Simulation summary

crystal	space group	system	functional	result	experiment
ZrO₂ (zirconium oxide)	P4₂/nmc	(100) surface, film 10.8 angstroms in thickness	DFT-LDA	conduction band minimum below the vacuum level 3.00 eV	ZrO2 (phase not stated): electron affinity = 2.5 eV
gamma-HAlO₂	Cmc2₁	free-standing 2D crystal, 1L	PBE+D3(BJ)	E_vac − E_VBM 5.68 eV	-
beta-Ge3N4	P63/m	neutral Ge vacancy, 28-atom cell	GGA-PBE	average outward displacement of the defect's nearest neighbors 0.024 Å; largest displacement of a host atom 0.368 Å	-
Al1 B1 In2 Sb4	Pm	-	GGA-PBEsol	N(E) within ~0.4 eV of EF 0.114 states/eV per atom	-